Calculated properties

With HISS, we obtain for Ga-on-Hf substitutional defect near the amorphous HfO2/amorphous InGaZn4O7 heterointerface (1.0 Å into the amorphous HfO2 from interface 1, at a site bonded to 7 O) (remark: one site in one model; a metastable level in HSE06; the glass itself may hold the carrier; the same calculation in HSE06 missed its lab check) an Et − Ev (0/-1), a-InGaZn4O7 of 0.92 eV.